{"formula": "freestanding (101)-oriented tetragonal HfO2 (P42/nmc) thin film with a thickness of 2 cation layers", "case": "hkl in the 3.6 × 3.6 × 5.2 Å cell setting, 4 H2O/45 Å² adsorbed on each face", "xc": "r2SCAN+rVV10", "remark": "not checked against measurements; it may have no barrier to the lower form; sensitive to the arrangement of H; only metastable", "magnitude of the difference between its faces' vacuum levels [eV]": 0.00, "change in ionisation energy from the bare film (from the bulk band edge, mean of both faces) [eV]": -1.85}